Computed values

We ran HSE06+D3(BJ) on V2ReS6 [Cm] and found that its density of states within about 0.2 eV of the Fermi level is 0.319 states/eV per atom.
When As4S3Te3 [Cm] is calculated with LDA, the mean electron mass is 0.15 m_e.
We ran PET-MAD-S 1.6 (machine-learned potential) on Sr3Hg2Sn2 [Immm] and found that its volume is 32.7 Å³/atom.
When Nb4ZrB6 [Cmmm] is calculated with PBEsol, the volume is 10.9 Å³/atom.